With PBEsol, we obtain for Ag substituting for Cu in LuCu6O8 (Fm-3m) (8.33% Ag) an electronic density of states near the Fermi level (within about 0.4 eV) of 0.449 states/eV per atom.
With r2SCAN, we obtain for the (110) surface of Ti3Rh2Pd (P4/mmm) (8.2 Å film) a surface formation energy of 1.90 J/m2.
With SOGGA, we obtain for CaPb (P4/mmm, tetragonal) (remark: doubtful) a mean Fermi speed of 9.136 10⁵ m/s.
Calculations on AsMo2S2 (P-1, triclinic) with HSE06 yield an electronic density of states near the Fermi level (within about 0.4 eV) of 0.257 states/eV per atom.
With PBEsol, we obtain for a Cu2InPt3(010) slab (Cmmm, orthorhombic) (6.0 Å slab) a computed band gap Eg of 0.00 eV.
With BEEF-vdW, we obtain for a CdF6MgRb2(110) slab (Fm-3m, cubic) (11.9 Å slab) a computed minimum direct energy gap of 2.891 eV.
Calculations on the (11-20) surface of BaMgAuZn (R3m) (4.7 Å film) with HSE06 yield a computed band gap Eg of 0.00 eV.
Calculations on Si at the P position (site 2 of 2) in As2Ga2InP (P3m1, trigonal) (1 in every 8 substituted) with r2SCAN yield a computed maximum bandgap in the neighbourhood of the Fermi energy of 0.527 eV and a computed HOMO-LUMO energy gap ΔEHL of 0.000 eV.